Simulation summary

Sr$_2$PdO$_4$ (strontium palladium oxide) (space group I4/mmm) / r²SCAN / volume 13.9 A^3/atom
Sr$_4$Ca$_8$Mg intermetallic (space group C2/m) / r²SCAN / volume 45.3 A^3/atom
K$_2$Li$_2$IrO$_4$ (potassium lithium iridium oxide) (space group C2/m) / r²SCAN / volume 12.0 A^3/atom
Np$_2$ZrS$_6$ (neptunium zirconium sulfide) (space group C2/m) / r²SCAN+rVV10 / volume 23.8 A^3/atom
SnNTe (space group P2$_1$/c) / r²SCAN+rVV10 / volume 32.2 A^3/atom
Cs3La2PaSe6 (space group C2/m) / r²SCAN+rVV10 / volume 34.7 A^3/atom
PdCuAg$_2$ intermetallic (space group Pmma) / r²SCAN / volume 15.3 A^3/atom
Sc4ON3 (space group Pm-3m) / r²SCAN / volume 11.2 A^3/atom
GdFe$_6$Sn$_6$ intermetallic (space group Cmcm) / r²SCAN / volume 17.7 A^3/atom
In$_{14}$BiSb (indium bismuth antimonide) (space group Amm2) / r²SCAN / volume 27.6 A^3/atom
Sr$_8$In intermetallic (space group I4/mmm) / r²SCAN / volume 48.6 A^3/atom
ScCl (scandium chloride) (space group R-3m) / r²SCAN+rVV10 / volume 22.9 A^3/atom